Task: estimate the rev-vdW-DF2//r²SCAN+rVV10 result for the reaction 1/2 F2(g) → F(surface) on F-adsorbed Au(111) (θ = 20.6 F/nm², initially adsorbate-free surface) (0.87 nm² slab cell) (remark: r2SCAN+rVV10 missed its lab check; a rebuilt layer, which a real surface needn't reach).
Answer: average ΔE of reaction over the coverage range from zero to the present coverage -1.53 eV and mean energy of reaction for raising the coverage from 13.7 per nm² to this value -1.44 eV

Task: estimate the r²SCAN+rVV10//rev-vdW-DF2 result for the reaction NiCp(NO)* → Ni(Cp)* + NO* on Si-terminated NiSi2(111) precovered with 5.2 I per nm² (slab cell with a surface area of 1.15 nm²) (remark: the same calculation in rev-vdW-DF2 missed its lab check on clean surfaces' barriers).
Answer: apparent activation energy relative to the gas-phase reactant -0.48 eV

Q: What does PBEsol on HSE06 geometries give for Au on Si's site next to interstitial Mn in diamond cubic Si (space group Fd-3m) (charge -1, spin 5/2, about C3v symmetry, nucleus: Si with 4 Si at 2.32 to 2.44 Å and 1 Mn at 2.50 Å, 2.5 Å from the atom with the most spin, mean of 3 alike) (remark: not a gapped ground state in this method; sensitive to the k-mesh; the isotropic part lacks core polarization)?
A: The ²⁹Si isotropic hyperfine coupling constant is 2.19 MHz and the ²⁹Si anisotropic hyperfine parameter b (with A∥ = a + 2b) is 1.32 MHz.

Task: estimate the ωB97X-D3(BJ) result for the gas-phase ligand exchange Si(CH3)3(N(CH3)2) + GeH4 → SiH(CH3)3 + GeH3N(CH3)2.
Answer: length of the reacting Si–N bond in the first reactant 1.74 Å, Mayer bond order (MBO) of the reactive Si–N bond in the first reactant 1.07, Si Hirshfeld charge (first reactant) 0.41 e, Ge–H bond length (reacting bond, second reactant) 1.53 Å, Mayer bond order of the reacting Ge-H bond in the second reactant 0.96 and Ge Hirshfeld charge (reactant 2) 0.24 e

Task: estimate the r²SCAN+rVV10 result for antipolar orthorhombic (Pbca) HfO2 with Gd on 6.25% of the cation sites and compensating vacancies on 1.56% of the O sites (clamped to the polar phase's (001) plane at -1% biaxial strain, in its own lowest orientation, one quasi-random Hf30Gd2O63 cell).
Answer: effective coordination of Gd atoms 6.9, mean Gd bond length 2.308 Å, effective coordination of Hf atoms 6.7, mean Hf bond length 2.121 Å, effective coordination of O atoms 3.4 and mean O bond length 2.126 Å

Task: estimate the vdW-DF2 result for Ti(NMe2)4 adsorbed on bare Cu(100) (coverage 0.99 per nm², intact).
Answer: closest bonding distance of adsorbate N to surface Cu 2.29 Å

Q: What does binary-encounter-Bethe (BEB) theory on G0W0 levels//ωB97X-D3(BJ) give for gaseous Zn(NCO)2 (name: bis(isocyanato)zinc) (remark: not checked against measurements)?
A: The σ_ion (total, electron impact, 100 eV) is 11.7 Å², the σ_ion (total, electron impact, 200 eV) is 10.4 Å², the σ_ion (total, electron impact, 500 eV) is 6.80 Å² and the σ_ion (total, electron impact, 1000 eV) is 4.35 Å².

Q: What does hybrid DFT (HSE06) give for a F–B defect pair (F(O)–B(Si)) in zircon-type HfSiO4 (ground-state configuration in each charge state) (remark: not checked against measurements)?
A: The minimum principal component of the elastic dipole tensor for q = 0 (positive = expansive) is -11.0 eV, the middle principal value of the elastic dipole tensor Pij at q = 0 (positive = expands the crystal) is -8.0 eV and the P1 in the 0 charge state (elastic dipole principal values ordered P1 ≥ P2 ≥ P3, positive for dilatation of the crystal) is 0.7 eV.

Q: What does rev-vdW-DF2//r²SCAN+rVV10 give for the etch step (*O)2Si(OH)2 + H2O(g) + H2O(g) → (*O)Si(OH)3 + *OH + H2O(g) (H2O breaking the Si-O back bond, with a second H2O as the proton's relay; once the site has reacted with 1 H2O) on amorphous Si2N2O with 1.7 NH2, 3.4 OH and 3.4 NH per nm² (at the Si that starts bonded to O at 1.61, O at 1.62, O at 1.64 and O at 1.65 Å, whose 1.65 Å bond breaks, 1.18 nm² cell) (remark: not checked against measurements; a better way to the gas may need less; its edge-sharing tetrahedra may be unusually reactive; one patch of a glass that a learned potential made; one site of one small amorphous model; the reference surface relaxed to a lower form; the surface is metastable, as it has a lower form)?
A: The desorption energy E_des of the volatile product is 0.43 eV.

Q: What does transition-state theory on r²SCAN+rVV10 give for the reaction GaCl(g) + NH2* → NH(GaHCl)* (insertion in a surface bond) at a surface Al atom on otherwise H-covered AlN(0001) (H on three top atoms in four, a neighbouring Al bears H, 1.00 nm² cell) (remark: not checked against measurements; a lower path may exist; the surface rearranged as it relaxed)?
A: The log10 of the reaction rate per free site in s⁻¹ from the gas at 1 Torr and 1100 °C is 1.8, the log10 of the reaction rate per free site in s⁻¹ from the gas at 1 Torr and 1350 °C is 1.9, the log10 of the reaction rate per free site in s⁻¹ from the gas at 1 Torr and 1600 °C is 2.0, the log10 of the rate coefficient in s⁻¹ for crossing the barrier out of the adsorbed state at 1100 °C is 4.6, the log10 of the rate coefficient in s⁻¹ for crossing the barrier out of the adsorbed state at 1350 °C is 6.0 and the log10 of the rate coefficient in s⁻¹ for crossing the barrier out of the adsorbed state at 1600 °C is 6.9.

Q: What does HSE06 at r²SCAN's lattice give for a B–As defect pair (B(Ga)–As(N)) in wurtzite GaN (charge +2, C1 symmetry, local vibrational mode: the 2nd highest of 8)?
A: The harmonic wavenumber ν̃ is 938 cm⁻¹.

Task: estimate the harmonic transition-state theory on rev-vdW-DF2 result for the reaction HCOOH* → HCO* + OH* on Mo(110) precovered with 2.3 (Cp) per nm² (slab cell with a surface area of 1.75 nm²) (remark: this method missed its lab check on clean surfaces' barriers; any barrier to entering the layer is left out).
Answer: log10 γ (reaction probability per gas-phase collision with the surface, no blocking by the layer, 300 °C) 0.0

Task: estimate the HSE06 ΔSCF on r²SCAN geometries result for an O atom (neighbours Zn at 1.90 Å (which has 4 O), Zn at 1.91 Å (4 O), Zn at 1.94 Å (4 O), Zn at 2.36 Å (5 O)) in amorphous InZnO_x (In/Zn = 1/1) (quenched, defect-free, sample ID 5) (remark: not checked against measurements; a learned potential made the glass).
Answer: O 1s core-level shift (CLS) from the mean O binding energy in the pristine film -0.51 eV

Q: What does r²SCAN+rVV10//rev-vdW-DF2 give for Rh(MeCp)(chd) adsorbed on Rh(211) precovered with 7.9 NH per nm² (1.78 nm² cell, chd: 1,3-cyclohexadiene) (remark: the slab's lower magnetic state isn't used; a rough estimate, and no saddle)?
A: The penetration barrier through the adlayer, relative to the gas-phase molecule is -0.07 eV.

Q: What does RPBE give for Ru (space group Fm-3m) (stretched along [100] with all other stress components relaxed to a constant 4 GPa hydrostatic pressure, stress and strain in excess of their hydrostatic values) (remark: not checked against measurements; in r2SCAN an instability sets in before the peak)?
A: The theoretical tensile strength, taken at the first true-stress peak is 46.7 GPa and the nominal tensile strain at the stress maximum is 22.5 %.

Q: What does LAK on r²SCAN geometries give for a Zn atom (bonded to 4 O; 3.18 Å from the defect) at interstitial H (charge +1; as a hydroxyl; nearest metals In at 2.5 Å, In at 2.6 Å, In at 2.7 Å, Ga at 2.7 Å and Zn at 3.0 Å) in a-InGaZnO (In:Ga:Zn = 5:1:6) (remark: such values missed their lab check; a learned potential made the glass)?
A: The ⁶⁷Zn quadrupole coupling C_Q (eQV_zz/h) is -18.4 MHz.

Q: What does DFT (r2SCAN) give for SiO2 (space group P4_12_12) (α-cristobalite type, uniaxial-stress tension in the [001] direction, remaining stresses relaxed) (remark: past the first instability in r2SCAN)?
A: The stored elastic energy at 16.2% elongation is 55.5 meV/atom, the stored elastic energy at 17.5% elongation is 66.5 meV/atom, the stored elastic energy at 20% elongation is 93.4 meV/atom, the stored elastic energy at 22.5% elongation is 127.0 meV/atom, the stored elastic energy at 25% elongation is 167.7 meV/atom and the stored elastic energy at 27.5% elongation is 215.6 meV/atom.

Task: estimate the DD-r²SCAN result for a Te–Si defect pair (Te(As)–Si(Al)) in zinc-blende AlAs (ground-state configuration in each charge state) (remark: not checked against measurements).
Answer: minimum principal component of the elastic dipole tensor for q = 0 (positive = expansive) 2.2 eV, middle principal value of the elastic dipole tensor Pij at q = 0 (positive = expands the crystal) 2.2 eV and P1 in the 0 charge state (elastic dipole principal values ordered P1 ≥ P2 ≥ P3, positive for dilatation of the crystal) 7.3 eV

Task: estimate the r²SCAN on HSE06 geometries result for a Be–B defect pair (Be(Si)–B(C)) in 4H-SiC (4H polytype, charge 0, spin 1/2, on the hexagonal site of Si and the quasi-cubic site of C, about Cs symmetry, nucleus: C with 4 Si at 1.87 to 1.90 Å, 3.12 Å from the atom with the most spin, mean of 2 alike) (remark: this charge is never the stable one; probably depends on the cell's size).
Answer: N↑ − N↓ in the atom's Voronoi cell 0.037 electrons

Task: estimate the PBEsol on HSE06 geometries result for a W–Ba defect pair (W(Hf)–Ba(Hf)) in monoclinic HfO2 (space group P2_1/c) (charge -2, spin 1, about C1 symmetry, nucleus: Hf with 7 O at 1.93 to 2.48 Å, 3.53 Å from the atom with the most spin) (remark: hardly checked against measurements for such a metal; the isotropic part lacks core polarization).
Answer: ¹⁷⁷Hf isotropic hyperfine parameter a_iso 6.51 MHz and ¹⁷⁷Hf anisotropic hyperfine parameter b (A∥ = a + 2b) 0.57 MHz

Q: What does hybrid DFT (HSE06) give for substitutional Te on the O site (Te(O)) in m-ZrO2 (charge -1, spin 1/2, on the O site with 3 Zr at a mean 2.09 Å, about C1 symmetry, nucleus: Zr with 7 O at 2.06 to 2.26 Å, 3.22 Å from the atom with the most spin) (remark: not checked against measurements)?
A: The quadrupolar coupling constant of ⁹¹Zr is -32.2 MHz and the EFG asymmetry parameter η is 0.76.

Q: What does RPBE//rev-vdW-DF2 give for the reaction Al(dmap)Cl* → AlCl* + dmap* on Al-terminated NiAl(100) (dmap: 1-dimethylamino-2-propoxide) (remark: DFT didn't follow the whole path)?
A: The activation energy (Ea) relative to the adsorbed reactant state is 0.67 eV.

Task: estimate the DFT (r2SCAN) result for a vacancy–Al defect pair (V(O)–Al(Ga)) in β-Ga2O3 (space group C2/m) (O site with 3 Ga neighbours at a mean 1.91 Å and Ga site with 6 O neighbours at a mean 2.00 Å, magnetic moment 0 μ_B at q = +2 and 1 μ_B at q = +1, metastable configuration at q = +2) (remark: one charge is never the lowest (negative U); the pair isn't bound at some charges; from an extrapolated curve; such values missed their lab check).
Answer: ΔE_rel at q = +1, initial geometry q = +2 2.23 eV

Q: What does RPBE//r²SCAN+rVV10 give for the etch step (*Ge)2(*GeBr)GeBr + F2(g) → (*Ge)2GeBrF + *GeBrF (F2 breaking the Ge-Ge dimer bond) on Br-Ge(100) surface (2×1, 1 Br on each dimer atom) (A_cell = 1.28 nm²) (remark: not checked against measurements)?
A: The ΔE_ads prior to reaction (< 0 when bound) is -0.01 eV, the product energy minus the sum of the isolated reactant energies is -4.28 eV and the reaction energy from separated reactants to product at the most favorable site found is -5.13 eV.

Q: What does harmonic transition-state theory on rev-vdW-DF2 give for the reaction Zr(CH3O)(MeCp)2(CH3)* → Zr(CH3O)(MeCp)2* + CH3* on Al-terminated D023-ZrAl3(110) (remark: this method missed its lab check on barriers)?
A: The log10 of the rate constant of the forward reaction in s⁻¹ at 200 °C is 8.7, the log10 of the rate constant of the forward reaction in s⁻¹ at 300 °C is 9.4, the log10 of the rate constant of the forward reaction in s⁻¹ at 400 °C is 10.0, the log10 kb (s⁻¹ per site, unit coverages) at 300 °C is 1.5 and the log₁₀ of the surface reaction probability per collision from the gas phase at 300 °C is -0.2.

Q: What does r²SCAN ΔSCF give for an In atom (neighbours O at 2.06, 2.18 and 2.18 Å; H at 1.71 Å; nearest metal In at 3.39 Å; 1.71 Å from the defect) at interstitial H (charge -1; as H on metal; nearest metals In at 1.7 Å, In at 2.5 Å, In at 3.1 Å, In at 3.3 Å and In at 3.4 Å) in amorphous InZnO_x (In/Zn = 5/1) (remark: not checked against measurements; a learned potential made the glass; usually not the lowest form at this charge; includes a lasting rearrangement of the glass; without the cell's charged background, about 0.2 eV higher per unit of positive charge)?
A: The In 3d core-level shift (CLS) from the mean In binding energy in the pristine film is -0.06 eV.

Q: What does hybrid DFT (HSE06) give for interstitial O in amorphous Ga-Zn oxide (Ga:Zn = 1:2) (at a site where it rests at charge 0 as a peroxide ion, with O bonded to Ga at 1.86 Å, Zn at 2.09 Å, and O bonded to Zn at 1.91 Å, Zn at 2.12 Å, Fermi level at the conduction band minimum, against ½O2) (remark: a learned potential made the glass; not checked against measurements, and a related check on crystals missed; a single hole may be bound too weakly; one site in one model; includes a lasting rearrangement of the glass; a lower form of another sort isn't counted)?
A: The charged-state formation energy (q = -1) is 0.15 eV.

Task: estimate the r²SCAN ΔSCF on r²SCAN+rVV10 geometries result for a Hf atom (in C16H41HfN4; bonded to 4 N, and to O of the surface) of reacted Hf(NEt2)4 (turned into C16H41HfN4 (with H from the slab, on O)) on a-Al2O3 (7.2 OH/nm²) (θ = 0.45 nm⁻²) (remark: not checked against measurements; one small patch, and a learned potential made the glass; the surface is metastable, as it has a lower form; other products may be lower; less sure for a transition metal in a compound).
Answer: core-level Hf 4f7/2 binding-energy shift (relative to Hf bonded to 4 N in gaseous Hf(NEt2)4) -0.01 eV, initial-state part of the Hf 4f7/2 shift (relative to Hf bonded to 4 N in gaseous Hf(NEt2)4) 0.41 eV and final-state (screening) part of the Hf 4f7/2 shift (relative to Hf bonded to 4 N in gaseous Hf(NEt2)4) -0.42 eV

Q: What does DFT (r2SCAN) give for a H–S defect pair (H(i)–S(P)) in zinc-blende InP (space group F-43m) (charge 0, C3v symmetry, local vibrational mode: the 3rd highest of 4 found about its light atoms, 2-fold degenerate, in a phonon gap) (remark: the structure may be metastable in r2SCAN)?
A: The fraction of the mode's kinetic energy localized on the defect's S atom is 0.82, the fraction of the mode's kinetic energy on an In atom 2.58 Å from the defect's S (larger fraction of 2 such atoms) is 0.04, the kinetic energy distribution (KED) fraction for the more weakly contributing of 2 In atoms located 2.58 Å from the defect S is 0.04 and the modal KE fraction (In neighbour, 2.59 Å from defect S) is 0.03.

Q: What does r²SCAN-D4/SMD//B3LYP-D4 give for the aqueous oxidation of the Si-Si bond of SiF3-SiH2BH3⁻ (a cluster model of boron-doped silicon) by HO2⁻ (1 M etchant, +3 explicit H2O, multi-step oxidation) (remark: this method missed its lab check; the change with temperature is unreliable; continuum solvation is poor at so high a charge)?
A: The per-bond log10 TST rate (rate in s⁻¹) for 1 M etchant at T = 80 °C is 7.8.

Task: estimate the ωB97M-V//ωB97X-D3(BJ) result for the gas-phase dissociative ionization e⁻ + LaH(iPr)2 → La(iPr)2⁺ + H + 2 e⁻ (remark: not checked against measurements).
Answer: 0 K thermochemical threshold energy 7.37 eV

Q: What does HSE06 on r²SCAN geometries give for an O atom (bonded to 2 Ga and 1 Zn; 3.00 Å from the defect) at interstitial H (charge -1; as a hydroxyl; nearest metals Zn at 2.3 Å, Zn at 2.5 Å, Zn at 2.5 Å, Zn at 2.6 Å and Zn at 2.9 Å) in a-InGaZnO (In:Ga:Zn = 1:1:4) (remark: such values missed their lab check; a learned potential made the glass; metals trap two of the electrons, and in HSE06 such forms are almost never as stable as charge +1; includes a lasting rearrangement of the glass)?
A: The oxygen-17 quadrupolar coupling C_Q is 5.06 MHz.